Computed values

CH2NH2 adsorbed on Al-terminated Al3Ta(110) by rev-vdW-DF2 -> minimum bond length from adsorbed-species carbon to surface aluminum 2.05 Å, minimum bond length from adsorbed-species nitrogen to surface aluminum 2.03 Å, C-H bond length of the adsorbed species 1.10 Å, C-N bond length of the adsorbed species 1.51 Å, N-H bond length of the adsorbed species 1.03 Å
CH$_{3}$CH adsorbed on Al-terminated theta-CuAl$_{2}$(001) by rev-vdW-DF2 -> minimum bond length from adsorbed-species carbon to surface aluminum 2.00 Å, maximum C–H bond distance in the adsorbate 1.11 Å, carbon–carbon bond length in the adsorbate 1.53 Å
cyclo[CCCHCHCH] adsorbed on Al-terminated RuAl(100) precovered with 5.6 Cl per nm², A = 1.07 nm² by rev-vdW-DF2 (remark: the layer rearranges into a higher form than its reference, and a lower one may exist; the search may have missed a lower arrangement of the layer) -> minimum bond length from adsorbed-species carbon to surface aluminum 1.97 Å, max. C-C bond length (adsorbate) 1.46 Å, C-H bond length of the adsorbed species 1.09 Å